Calculated properties

crystal  symmetry  system  method  remark  result
reaction Co(iPr-dad)2* → Co(iPr-dad)* + iPr-dad* on Co/Si-terminated CoSi(100) precovered with 15.4 Si per nm²  -  1.56 nm² cell, iPr-dad: 1,4-diisopropyl-1,4-diazabutadiene  r²SCAN+rVV10//rev-vdW-DF2  the same calculation in rev-vdW-DF2 missed its lab check on clean surfaces' barriers; the surface itself rearranges; the layer rearranges into a higher form than its reference, and a lower one may exist; an adsorbed state may be short-lived; the barrier may be far too high, as the path may not begin at the reactant's lowest pose; the energy of spin polarization is rev-vdW-DF2's; the layer is metastable; only an estimate, as no saddle converged; the slab's lower magnetic state isn't used  reverse barrier height, Eb,rev, from products at infinite separation on the surface 3.66 eV
gaseous WCp2H2  -  name: bis(cyclopentadienyl)dihydridotungsten  G0W0@ωB97X-D3(BJ)//ωB97X-D3(BJ)  not checked against measurements  binding energy of occupied level 13 counted down from the HOMO, degenerate levels counted once 22.6 eV; binding energy of occupied level 14 counted down from the HOMO, degenerate levels counted once 27.1 eV
polar orthorhombic (Pca21) ZrO2 with Na on 6.25% of the cation sites and compensating vacancies on 4.69% of the O sites  -  stress-free, one quasi-random Zr30Na2O61 cell  r²SCAN+rVV10  -  mean static dielectric constant at fixed strain 25.1; static k value along the long a-axis at fixed strain 21.9; ε22^S (static) 25.1; κ along the polar axis c (static, fixed strain) 28.5
missing O atom near the interface of an Al2O3 film on GaN(0001)  -  1.1 Å into the amorphous Al2O3 from interface 1, the Ga face, (0001), of GaN against Al2O3  TASK  one site in one model; includes a wider rearrangement of the stack; a lower structure may be missing; the same calculation in HSE06 missed its lab check  Fermi level position above the GaN VBM where the stable charge state changes between +2 and 0 1.77 eV
interstitial C at the Σ7 (321)[-111] symmetric tilt grain boundary in bcc W  -  one C atom per 0.38 nm² of boundary, pulled along its normal at 0 K with the lateral lattice held, 60-site bicrystal 5.5 Å across at its narrowest with boundaries 13 Å apart, strain counted from the clean bicrystal's length, tension positive  DFT-PBEsol  not fully relaxed  normal component of stress at 18% extension 23.9 GPa
polar o-ZrO2 co-doped on the cation sublattice with Ba (3.12%) and W (3.12%)  -  stress-free, one quasi-random Zr30BaWO64 cell  r²SCAN+rVV10  -  effective coordination number of barium 7.0; mean bond distance of Ba to its bonded neighbours 2.495 angstrom; effective coordination number of zirconium 6.6; mean bond distance of Zr to its bonded neighbours 2.145 angstrom; effective coordination number of tungsten 6.1; mean bond distance of W to its bonded neighbours 1.966 angstrom
interstitial H in amorphous SnO2  -  charge +1, as a hydroxyl whose O is bonded to Sn at 2.07 Å, Sn at 2.07 Å, with the next O 1.37 Å from H  DFT-r2SCAN  a learned potential made the glass; this method's wavenumbers just missed their lab check  O-H stretching mode frequency (harmonic) 1907 cm⁻¹; oxygen–hydrogen bond length 1.068 angstrom; Bader atomic charge of H 0.64 e
aqueous cleavage of the Si-H bond of SiH-H on an edge of a ten-atom cage cut from silicon and capped with H, as on a (100) face (a cluster model of silicon) by OH⁻ with N(CH3)4⁺  -  3 further explicit waters, etchant at 1 mol/L, its parts already together, associative path  ωB97M-V/C-PCM//B3LYP-D4  this method missed its lab check; in ωB97M-V/SMD it lies below a neighboring minimum, so is no barrier from that side  ΔG‡ for H transfer via TS3 measured from the separated reactants at 25 °C 37.8 kJ/mol
non-crystalline Ga-Zn oxide of metal composition Ga:Zn = 1:5  -  O atom (bonded to 1 Ga and 3 Zn; 3.93 Å from the defect) at interstitial H (charge -1; as H on metal; nearest metals Zn at 1.6 Å, Zn at 1.8 Å, Zn at 3.0 Å, Zn at 3.0 Å and Zn at 3.2 Å)  HSE06 on r²SCAN geometries  such values missed their lab check; a learned potential made the glass; usually not the lowest form at this charge; the sign means little, as η is near 1  ¹⁷O NMR quadrupolar coupling parameter C_Q 2.64 MHz
single-atom Au adsorbate on free-standing monolayer 2H-WSe2 at −2% biaxial strain  -  -  r²SCAN+rVV10  such values missed their lab check  trap level Et − Ev (+/0) -0.08 eV; trap depth Ec − Et (+/0) 1.84 eV; vacuum-aligned ε(+1/0) -5.34 eV; trap level Et − Ev (0/-) 1.33 eV; trap depth Ec − Et (0/-) 0.44 eV; vacuum-aligned ε(0/-1) -3.94 eV
low quartz (silicon dioxide)  -  substitutional lead on the silicon site, charge -1, spin 1/2, about C1 symmetry, nucleus: O with 1 Si at 1.58 Å and 1 Pb at 2.10 Å, 2.1 Å from the atom with the most spin  DD-PBE0 on HSE06 geometries  -  ¹⁷O isotropic hyperfine coupling constant -78.4 MHz; ¹⁷O anisotropic HFCC A_aniso (A∥ = A_iso + 2A_aniso) -17.6 MHz; quadrupolar coupling constant χ of oxygen-17 -4.11 MHz; Voronoi atomic spin population ρ 0.100 electrons
amorphous Ga-Zn oxide (Ga:Zn = 1:1)  -  O atom (bonded to 2 Ga and 1 Zn; 2.70 Å from the defect) at an O vacancy (charge 0; the missing O was bonded to 2 Ga and 1 Zn; nearest metals Zn at 1.4 Å, Ga at 1.7 Å, Ga at 3.0 Å, Ga at 3.1 Å and Ga at 3.4 Å)  DFT-r2SCAN  such values missed their lab check; a learned potential made the glass  ¹⁷O NMR quadrupolar coupling parameter C_Q 4.44 MHz; EFG asymmetry parameter η 0.85
TiAl (titanium monoaluminide)  P4/mmm, No. 123  L10 structure, in tension along [100], other stresses relaxed  RPBE  not checked against measurements; in r2SCAN an instability sets in before the peak  critical engineering strain εc at peak tensile stress 17.5 %
alpha-germanium  -  substitutional silver, at the measured lattice, charge +1, atom: Ag with 4 Ge at 2.43 to 2.50 Å, part of the defect  DFT-r2SCAN  the ground state's spin is unsure  ground-state Bader charge of Ag -0.24 e
Hf0.75Zr0.25O2 with the monoclinic P21/c structure, Sc acceptors on 12.5% of the cation sublattice, O-site vacancies (3.12%) providing charge compensation  -  stress-free, one quasi-random Hf21Zr7Sc4O62 cell  DFT (LDA)  -  mean static dielectric constant at fixed strain 17.3; smallest principal component of the clamped static dielectric tensor 14.8; middle principal static relative permittivity at fixed strain 18.1; maximum principal value of the clamped static dielectric tensor (constant strain) 19.1
elementary step SiH4* → SiH3* + H* on tetragonal WSi2(112) (Si termination) with CH3 pre-adsorbed at 4.8 per nm²  -  1.24 nm² cell  optB88-vdW//rev-vdW-DF2  the same calculation in rev-vdW-DF2 missed its lab check on clean surfaces' barriers; the saddle is mainly another motion than the bond's breaking; it binds differently on the clean surface  transition-state energy relative to that on the clean surface, both referenced to the gas phase 0.29 eV
V_O + H near the interface of a-HfO2 on a-Al2O3  -  0.9 Å into the amorphous HfO2 from interface 1  DFT-r2SCAN  one site in one model; a nearby site is lower; a lower state of another sort isn't counted; includes a wider rearrangement of the stack; not checked against measurements  energy released on binding a free H atom, with the defect in charge state +1 both before and after 3.98 eV
GaN(0001) with 75% of the surface Ga atoms terminated by NH2 and 25% by NH3, after replacement of 8.6 NH2/nm² with Cl  -  1.05 nm² cell  rev-vdW-DF2//r²SCAN+rVV10  the polar slab has an unscreened field  change in vacuum level on surface modification, aligned to the potential in the slab interior 1.82 eV
amorphous In-Ga-Zn oxide (In:Ga:Zn = 1:1:4)  -  Ga atom (neighbours O at 1.82, 1.84 and 1.88 Å; nearest metal Zn at 2.64 Å; 2.6 Å from the defect) with the most spin in its sphere at an O vacancy holding one H (charge 0; as H on metal; the missing O was bonded to 2 Ga and 2 Zn; nearest metals Ga at 1.8 Å, Zn at 1.8 Å, Zn at 2.5 Å, Ga at 2.6 Å and Zn at 3.3 Å)  LAK on r²SCAN geometries  a learned potential made the glass; it may ionize in a larger cell; this form is never the stable one in HSE06  site-projected s spin magnetisation (PAW sphere) 0.078 electrons; atomic p spin population (PAW sphere) 0.091 electrons; d-orbital spin population in the atom's PAW sphere 0.014 electrons
vacancy-trapped H atom on an O site in amorphous In–Ga–Sn–Zn–O, In:Ga:Sn:Zn = 2:1:1:2  -  mean over sites  DFT-HSE06  a learned potential made the glass; not checked against measurements; the RPA puts such levels lower in energy; some of its traps are shallow in r2SCAN, and may ionise in a larger cell; at some sites another trap is over 1 eV lower  trap depth Ec − Et (+/-) -0.81 eV; CTL (+1/-1) depth from the CBM, including any downhill hop at each charge -0.86 eV
non-crystalline In-Ga oxide of metal composition In:Ga = 3:1  -  O atom (bonded to 3 In and 1 Ga; 2.37 Å from the defect) at interstitial H (charge +1; as a hydroxyl; nearest metals In at 2.4 Å, In at 2.6 Å, Ga at 2.8 Å, In at 2.8 Å and In at 3.0 Å)  LAK on r²SCAN geometries  such values missed their lab check; a learned potential made the glass; includes a lasting rearrangement of the glass  ¹⁷O NMR quadrupolar coupling parameter C_Q 2.89 MHz
Ag (elemental silver)  Fm-3m, No. 225  in shear on (001) along [110], other stresses relaxed  DFT-r2SCAN  past the first instability in r2SCAN  d_min(Ag–Ag) at peak stress (neighbor pairs of the unstrained lattice) 2.8 angstrom; maximum Ag-Ag distance at maximum stress among pairs that are neighbors at zero strain 3.21 angstrom
wurtzite AlN  P63mc  Ti on Al's site, charge 0, spin 1/2, about Cs symmetry, nucleus: Al with 4 N at 1.88 to 1.90 Å, 3.03 Å from the atom with the most spin, mean of 2 alike  r²SCAN on HSE06 geometries  -  aluminum-27 nuclear quadrupole coupling eQV_zz/h -1.77 MHz; Voronoi atomic spin population ρ 0.005 electrons
diamond cubic Si  Fd-3m  B on Si's site next to Pt on Si's site, in its lowest form at each charge  DFT-HSE06  -  ΔE^f (q = +1, EF = Ev, hydrostatic, ΔV/V0 = -1.5%) -180 meV; ΔE^f (q = +1, EF = Ev, hydrostatic, ΔV/V0 = +1.5%) 172 meV; E_f(ε) − E_f(0) for charge state q = +1 with EF at the VBM, biaxial strain ε = -2% in the (001) plane, most favorable orientation -237 meV; E_f(ε) − E_f(0) for charge state q = +1 with EF at the VBM, biaxial strain ε = +2% in the (001) plane, most favorable orientation 430 meV; change in defect formation energy at -1% strain under uniaxial stress along [110] for charge state +1, most favorable orientation, Fermi level at the VBM 0 meV; change in defect formation energy at +1% strain under uniaxial stress along [110] for charge state +1, most favorable orientation, Fermi level at the VBM 102 meV
non-crystalline In-Zn oxide of metal composition In:Zn = 1:1  -  O atom (bonded to 2 In and 2 Zn; 3.50 Å from the defect) at interstitial H (charge -1; as a hydroxyl; nearest metals In at 2.2 Å, Zn at 2.3 Å, Zn at 2.3 Å, Zn at 2.5 Å and Zn at 2.8 Å)  HSE06 on r²SCAN geometries  such values missed their lab check; a learned potential made the glass; it may ionize in a larger cell; metals trap two of the electrons, and in HSE06 such forms are almost never as stable as charge +1  ¹⁷O NMR quadrupolar coupling parameter C_Q -3.28 MHz
amorphous mixed oxide of indium, gallium and zinc in the atomic proportions 2:1:2  -  O atom (bonded to 1 In and 2 Zn; 2.94 Å from the defect) at interstitial H (charge +1; as a hydroxyl; nearest metals Zn at 2.5 Å, Ga at 2.5 Å, Zn at 2.5 Å, In at 2.7 Å and In at 2.7 Å)  HSE06 on r²SCAN geometries  such values missed their lab check; a learned potential made the glass; includes a lasting rearrangement of the glass  ¹⁷O NMR quadrupolar coupling parameter C_Q -1.79 MHz
Cu (copper)  Fm-3m, No. 225  decohesion at a (111) layer of ruthenium atoms substituting for copper, 6.03 Ru per nm² or 1 per 3 primitive cells of the plane, neutral cell, cut between atomic planes 2.06 Å apart  RPBE on rescaled r²SCAN geometries  not checked against measurements; may be of another magnetic state  change in the work of rigid separation from the pure host value, per ruthenium atom 0.28 eV; peak cohesive stress in unrelaxed cleavage, approximated by the stress at r2SCAN's peak-stress opening 20.1 GPa; relative change in cohesive strength vs. the pure crystal (estimated at the r2SCAN peak-stress separation) 16.2 %
*Mo(PF3)5 → *Mo(PF3)4 + *PF3 on the Si-terminated (110) facet of Mo5Si3  -  -  optB88-vdW//rev-vdW-DF2  this method puts whole depositions too far uphill  reaction energy with each species adsorbed separately -1.19 eV
gas-phase protolytic ligand exchange between HfCl4 and CH3CH(CH3)OH forming Hf(CH3CH(CH3)O)Cl3 and HCl  -  -  transition-state theory with Eckart tunneling on r²SCAN-D4//ωB97X-D3(BJ)  the same calculation in ωB97M-V missed its lab check on rates  log10 of the high-pressure-limit rate constant (cm³ molecule⁻¹ s⁻¹) at 100 °C -12.8; log10 of the high-pressure-limit rate constant (cm³ molecule⁻¹ s⁻¹) at 200 °C -13.2; log10 of the high-pressure-limit rate constant (cm³ molecule⁻¹ s⁻¹) at 300 °C -13.5; log10 of the high-pressure-limit rate constant (cm³ molecule⁻¹ s⁻¹) at 400 °C -13.6
gas-phase formation of Rh(CH3S)(CO)2 and CH3CHCH2 from Rh(CH2CHCH2)(CO)2 and CH3SH by protonolysis  -  -  ωB97X-D3(BJ)  -  r(Rh–S) for the bond formed in the first product 2.26 angstrom; first-product Mayer bond order for the newly created Rh–S bond 0.79; q_Rh (Hirshfeld, product 1) 0.16 e; new H–C bond length in the second product 1.10 angstrom; MBO of the newly formed H–C bond in product 2 0.96
GaAlSb2  P-4m2  Gd on Al's site, an ordered alloy  DD-RSH-CAM  -  sole stable charge state 0.00 e
S grain-boundary diffusion in fcc Au along the Σ5 (310)[001] symmetric tilt boundary  -  -  DFT-PBEsol  the same calculation in r2SCAN missed its lab check  E_segr vs the solute in its ground-state site in bulk Au (<0 = bound) -0.96 eV